Computed values

cubic ordered BaMg0.75Cd0.25 [Im-3m] by GGA-PBEsol → density of states within about 0.4 eV of the Fermi level 0.933 states/eV per atom, shear modulus (Hill average) 11.10 GPa, Young's modulus (Hill average) 27.88 GPa, highest zone-centre vibration of the computed cell 160.8 cm⁻¹, energy of mixing from BaMg and BaCd in the Pmma structure 4.702 meV/atom, Poisson's ratio (Hill average) 0.256
V2Te3 [R-3c], neutral V vacancy, 30-atom cell, Te-rich by MACE-MPA-0 (machine-learned potential) → defect formation energy 0.0 eV